{"formula": "GeSiC₂", "sg": "P6̄m2", "case": "external pressure of 4.5 GPa", "xc": "r2SCAN+D3(BJ)", "ΔV/V0 [%]": -10.63}
{"formula": "HfTiSnO₆", "sg": "P312", "case": "external pressure of 4.5 GPa", "xc": "r2SCAN meta-GGA", "ΔV/V0 [%]": -2.028}
{"formula": "LaCoAl5", "sg": "P4/mmm", "case": "at 4.5 GPa", "xc": "r2SCAN meta-GGA", "ΔV/V0 [%]": -4.532}
{"formula": "Hf₃ZrGe₄Sb₄", "sg": "I4mm", "case": "external pressure of 1 GPa", "xc": "r2SCAN meta-GGA", "ΔV/V0 [%]": -0.924}
{"formula": "WSSe", "sg": "R3m", "case": "external pressure of 4 GPa", "xc": "r2SCAN+D3(BJ)", "ΔV/V0 [%]": -6.376}
{"formula": "Al5AsSb4", "sg": "I-4", "case": "at 1 GPa", "xc": "r2SCAN meta-GGA", "ΔV/V0 [%]": -1.615}
{"formula": "SrCaPt₃Zn", "sg": "R3m", "case": "external pressure of 20 GPa", "xc": "r2SCAN meta-GGA", "ΔV/V0 [%]": -12.05}
{"formula": "ZrGaAl2", "sg": "I4/mmm", "case": "at 20 GPa", "xc": "r2SCAN meta-GGA", "ΔV/V0 [%]": -12.81}
{"formula": "TiSiC₂", "sg": "P6₃mc", "case": "external pressure of 5 GPa", "xc": "r2SCAN meta-GGA", "ΔV/V0 [%]": -2.510}
{"formula": "Sc₂Ag₃", "sg": "I4/mmm", "case": "external pressure of 5 GPa", "xc": "r2SCAN meta-GGA", "ΔV/V0 [%]": -4.679}
{"formula": "SnGeO4", "sg": "I-4m2", "case": "at 5 GPa", "xc": "r2SCAN meta-GGA", "ΔV/V0 [%]": -2.597}
{"formula": "Mg2SnSiN4", "sg": "I-42m", "case": "at 5 GPa", "xc": "r2SCAN meta-GGA", "ΔV/V0 [%]": -2.801}
{"formula": "CaZrN₂", "sg": "R3̄m", "case": "external pressure of 4 GPa", "xc": "r2SCAN meta-GGA", "ΔV/V0 [%]": -2.163}
{"formula": "chalcopyrite AgInTe₂", "case": "external pressure of 2 GPa", "xc": "HSE06 hybrid DFT", "ΔV/V0 [%]": -4.381}
{"formula": "Ce₄Mn₄SiGe₃", "sg": "I4mm", "case": "external pressure of 15 GPa", "xc": "r2SCAN meta-GGA", "ΔV/V0 [%]": -11.81}
{"formula": "ScInN₂", "sg": "R3̄m", "case": "external pressure of 8 GPa", "xc": "DFT (PBEsol)", "ΔV/V0 [%]": -3.681}
{"formula": "Hf2ZnN", "sg": "P63/mmc", "case": "at 4.5 GPa", "xc": "r2SCAN meta-GGA", "ΔV/V0 [%]": -2.733}
{"formula": "1T-PdSe₂", "sg": "P3̄m1", "case": "external pressure of 10 GPa", "xc": "DFT (PBEsol)", "ΔV/V0 [%]": -9.377}
{"formula": "TiSi₃C₄", "sg": "P3m1", "case": "external pressure of 7.5 GPa", "xc": "r2SCAN meta-GGA", "ΔV/V0 [%]": -3.329}
{"formula": "AlBN₂", "sg": "R3m", "case": "external pressure of 6 GPa", "xc": "r2SCAN meta-GGA", "ΔV/V0 [%]": -2.167}
{"formula": "As₂O₃", "sg": "P31c", "case": "external pressure of 5 GPa", "xc": "r2SCAN meta-GGA", "ΔV/V0 [%]": -16.09}
{"formula": "Al₅P₂As₂Sb", "sg": "R3m", "case": "external pressure of 1.5 GPa", "xc": "r2SCAN meta-GGA", "ΔV/V0 [%]": -1.902}
{"formula": "Zn₂SnPbSb₄", "sg": "I4̄", "case": "external pressure of 1.5 GPa", "xc": "r2SCAN meta-GGA", "ΔV/V0 [%]": -3.053}
{"formula": "IrPt₃Rh₄", "sg": "R3̄m", "case": "external pressure of 1.5 GPa", "xc": "r2SCAN meta-GGA", "ΔV/V0 [%]": -0.511}